DFT results

HISS run on m-hafnium dioxide, Se_O center, O site with 4 Hf ligands, mean bond length 2.20 Å, net spin moment 0 μB when the charge is +4 and 1 μB when it is +3, metastable geometry at charge +3 (remark: it has rearranged away from the named sites; one charge is never the lowest (negative U); an unsure charge correction; such values missed their lab check) finished: photoluminescence linewidth at 0 K for recombination of a conduction-band electron with the defect in charge state +4 = 0.60 eV